formula  symmetry  system  theory  average outward displacement of the defect's nearest neighbors [Å]  largest host-atom relaxation distance [Å]
GaAl5P2Sb4  Cm  v(Sb)^0 (site 2 of 4), 36 atoms/cell  DFT (PBEsol)  -0.441  0.897
NaLiPt4  F-43m  Pt(Li)^0, 24 atoms/cell  DFT (PBE)  -0.018  0.023
VPO5  C2/m  Va(P)^0, 28 atoms/cell  DFT (PBEsol)  -0.397  1.827
zincblende GaN  F-43m  v(N)^0, 32 atoms/cell  DFT (PBEsol)  -0.045  0.045
CdMg4S5  Cm  v(S)^0 (site 4 of 5), 30 atoms/cell  DFT (r2SCAN)  -0.256  0.799
YGaN2  P-4m2  v(Y)^0, 32 atoms/cell  DFT (PBEsol)  0.154  0.328
Cd2SSe  P3m1  v(Se)^0 (site 1 of 2), 32 atoms/cell  DFT (PBEsol)  -0.308  0.774
omeiite (OsAs2)  -  v(As)^0, 24 atoms/cell  DFT (r2SCAN)  0.168  0.277
RuIrCo  P3m1  neutral Ir vacancy, 27-atom cell  DFT-LDA  -0.022  0.063
Zn2SnGeO6  R3  v(Ge)^0, 40 atoms/cell  DFT (PBEsol)  0.174  0.385
TiSn3S6Se2  Cm  v(Sn)^0 (next to 5 S and 1 Se), 24 atoms/cell  DFT (PBE)  -0.148  1.064
TiVO4  P1  Va(V)^0, 36 atoms/cell  DFT (PBEsol)  0.157  0.351
MgCd4ZnSe6  Cm  neutral Cd vacancy (site 4 of 4), 36-atom cell  DFT (r2SCAN)  -0.181  0.268
Hf3ZrO8  P2/m  v(Hf)^0 (site 1 of 2), 24 atoms/cell  DFT (PBEsol)  0.192  0.511
SnGeSi4N8  R3m  v(N)^0 (next to 3 Si and 1 Sn), 28 atoms/cell  DFT (PBE)  -0.011  0.545
Ti4CN3  P4/mmm  v(N)^0 (site 2 of 2), 32 atoms/cell  DFT (PBEsol)  0.077  0.083